Computed values

## monoclinic wolframite scandium niobate
DFT-r2SCAN results
elastic stiffness constant C<sub>44</sub>: 64.1 GPa
elastic stiffness constant C<sub>55</sub>: 97.2 GPa
elastic stiffness constant C<sub>66</sub>: 62.8 GPa
elastic stiffness constant C<sub>15</sub>: 1.1 GPa
elastic stiffness constant C<sub>25</sub>: -20.5 GPa
elastic stiffness constant C<sub>35</sub>: 18.4 GPa

## Al<sub>3</sub>PdSr<sub>3</sub>Si<sub>2</sub> (space group P-62m)
DFT-r2SCAN results
elastic stiffness constant C<sub>11</sub>: 90.3 GPa
elastic stiffness constant C<sub>12</sub>: 38.8 GPa
elastic stiffness constant C<sub>13</sub>: 41.7 GPa
elastic stiffness constant C<sub>33</sub>: 131 GPa
elastic stiffness constant C<sub>44</sub>: 58.2 GPa

## InLa<sub>6</sub>Sb<sub>2</sub>Te<sub>3</sub> (space group C2/m)
r2SCAN+rVV10 results
elastic stiffness constant C<sub>11</sub>: 127 GPa
elastic stiffness constant C<sub>12</sub>: 16.8 GPa
elastic stiffness constant C<sub>13</sub>: 19.8 GPa
elastic stiffness constant C<sub>22</sub>: 88.7 GPa
elastic stiffness constant C<sub>23</sub>: 60.1 GPa
elastic stiffness constant C<sub>33</sub>: 89.0 GPa

## Al<sub>4</sub>GeS<sub>4</sub> (space group Pa-3)
DFT-r2SCAN results
elastic stiffness constant C<sub>11</sub>: 79.0 GPa
elastic stiffness constant C<sub>12</sub>: 24.3 GPa
elastic stiffness constant C<sub>44</sub>: 38.1 GPa

## MAB phase Mn2AlB2 (space group Cmmm)
DFT-r2SCAN results
elastic stiffness constant C<sub>44</sub>: 148 GPa
elastic stiffness constant C<sub>55</sub>: 172 GPa
elastic stiffness constant C<sub>66</sub>: 173 GPa

## Pt<sub>4</sub>Rh<sub>4</sub>W (space group I4/mmm)
DFT-r2SCAN results
elastic stiffness constant C<sub>11</sub>: 485 GPa
elastic stiffness constant C<sub>12</sub>: 157 GPa
elastic stiffness constant C<sub>13</sub>: 224 GPa
elastic stiffness constant C<sub>33</sub>: 419 GPa
elastic stiffness constant C<sub>44</sub>: 168 GPa
elastic stiffness constant C<sub>66</sub>: 109 GPa

## PtRhNiSc (space group Pmmm)
DFT-r2SCAN results
elastic stiffness constant C<sub>11</sub>: 267 GPa
elastic stiffness constant C<sub>12</sub>: 155 GPa
elastic stiffness constant C<sub>13</sub>: 155 GPa
elastic stiffness constant C<sub>22</sub>: 263 GPa
elastic stiffness constant C<sub>23</sub>: 138 GPa
elastic stiffness constant C<sub>33</sub>: 278 GPa

## VLaN<sub>3</sub> (space group P1)
DFT-r2SCAN results
elastic stiffness constant C<sub>11</sub>: 279 GPa
elastic stiffness constant C<sub>12</sub>: 106 GPa
elastic stiffness constant C<sub>13</sub>: 87.9 GPa
elastic stiffness constant C<sub>22</sub>: 216 GPa
elastic stiffness constant C<sub>23</sub>: 76.8 GPa
elastic stiffness constant C<sub>33</sub>: 266 GPa

## U<sub>2</sub>CoS<sub>5</sub> (space group C2/c)
DFT-r2SCAN results
elastic stiffness constant C<sub>46</sub>: 5.9 GPa

## CsMoO<sub>8</sub>P<sub>2</sub> (space group P2<sub>1</sub>/c)
r2SCAN+U results
elastic stiffness constant C<sub>11</sub>: 88.7 GPa
elastic stiffness constant C<sub>12</sub>: 16.5 GPa
elastic stiffness constant C<sub>13</sub>: 23.9 GPa
elastic stiffness constant C<sub>22</sub>: 47.9 GPa
elastic stiffness constant C<sub>23</sub>: 34.0 GPa
elastic stiffness constant C<sub>33</sub>: 67.0 GPa

## anti-K2NiF4-type Ba<sub>4</sub>Sb<sub>2</sub>O
r2SCAN+rVV10 results
elastic stiffness constant C<sub>11</sub>: 78.9 GPa
elastic stiffness constant C<sub>12</sub>: 21.9 GPa
elastic stiffness constant C<sub>13</sub>: 22.4 GPa
elastic stiffness constant C<sub>33</sub>: 66.5 GPa
elastic stiffness constant C<sub>44</sub>: 19.7 GPa
elastic stiffness constant C<sub>66</sub>: 26.1 GPa

## CsLi2Cl3 (space group Pbcn)
r2SCAN+rVV10 results
elastic stiffness constant C<sub>11</sub>: 46.5 GPa
elastic stiffness constant C<sub>12</sub>: 6.2 GPa
elastic stiffness constant C<sub>13</sub>: 10.2 GPa
elastic stiffness constant C<sub>22</sub>: 35.9 GPa
elastic stiffness constant C<sub>23</sub>: 17.0 GPa
elastic stiffness constant C<sub>33</sub>: 41.7 GPa

## AgTaP<sub>4</sub>O<sub>13</sub> (space group P2<sub>1</sub>2<sub>1</sub>2<sub>1</sub>)
DFT-r2SCAN results
elastic stiffness constant C<sub>44</sub>: 13.8 GPa
elastic stiffness constant C<sub>55</sub>: 38.4 GPa
elastic stiffness constant C<sub>66</sub>: 38.6 GPa

## C<sub>8</sub>H<sub>14</sub>F<sub>2</sub>O<sub>5</sub> (space group P-1)
r2SCAN+rVV10 results
elastic stiffness constant C<sub>11</sub>: 14.1 GPa
elastic stiffness constant C<sub>12</sub>: 13.7 GPa
elastic stiffness constant C<sub>13</sub>: 9.2 GPa
elastic stiffness constant C<sub>22</sub>: 43.0 GPa
elastic stiffness constant C<sub>23</sub>: 15.8 GPa
elastic stiffness constant C<sub>33</sub>: 39.1 GPa

## Ca2YMgSe4 (space group P2/m)
DFT-r2SCAN results
elastic stiffness constant C<sub>44</sub>: 48.1 GPa
elastic stiffness constant C<sub>55</sub>: 46.2 GPa
elastic stiffness constant C<sub>66</sub>: 39.0 GPa
elastic stiffness constant C<sub>15</sub>: -10.3 GPa
elastic stiffness constant C<sub>25</sub>: 11.6 GPa
elastic stiffness constant C<sub>35</sub>: 1.6 GPa

## NbHf<sub>5</sub>C<sub>6</sub> (space group C2/m)
DFT-r2SCAN results
elastic stiffness constant C<sub>44</sub>: 211 GPa
elastic stiffness constant C<sub>55</sub>: 210 GPa
elastic stiffness constant C<sub>66</sub>: 204 GPa
elastic stiffness constant C<sub>15</sub>: -9.6 GPa
elastic stiffness constant C<sub>25</sub>: 10.1 GPa
elastic stiffness constant C<sub>35</sub>: 0.1 GPa